Computed values

When substitution of Si by Ti at the coincidence interface formed by the Si-terminated (111) surface of CoSi₂ and the (0001) surface of Ru (on the Si site 1.0 Å from the interface, 1 solute atom per 0.86 nm², 7:13 surface cell match, 5.2° rotation, Ru strained by 2% and 2%) is calculated with DFT (r2SCAN) (remark: not checked against measurements; an idealized interface, with no sites tried inside the Ru), the energy of the segregated solute minus that of the solute on a substitutional site in bulk CoSi₂ is 0.61 eV. We ran DFT (r2SCAN) on Ru substituting for Co at the Σ9 (221)[1-10] symmetric tilt grain boundary in fluorite CoSi2 (one solute atom per 1.27 nm²) (remark: not checked against measurements) and found that its segregation energy at the most stable site, relative to a substitutional site in bulk CoSi₂ (negative = favorable segregation) is -0.80 eV.